compound & system & functional & remark & contribution of the assigned motion to the band [%] \\
\hline
low-cristobalite SiO$_2$(101) (NH$_2$ coverage: 4.9 nm⁻²) & band of the twist of NH2 bonded to Hf and Si (the higher in wavenumber of 2 such; one mode per cell) at the reacting site after the step N-H* + HfCl4 → N-HfCl3* + HCl, A$_{cell}$ = 1.6 nm² & r2SCAN+rVV10 & one of several forms of this termination; the product may have lower forms & 76 \\
Si(001)-2×1 with adsorbed H on all spectator sites & band of the rock of SiH2 bonded to C and Cl (mixed with the antisymmetric Si-C stretch of C bonded to four Si; skeletal bend at Si bonded to C, Cl and two Si; one mode per cell) at the reacting site after the step SiH2Cl2(g) → SiH2Cl* + Cl* (at the two atoms of one dimer (bare Si and bare C)), A$_{cell}$ = 2.4 nm² & r2SCAN+rVV10 & the product may have lower forms & 40 \\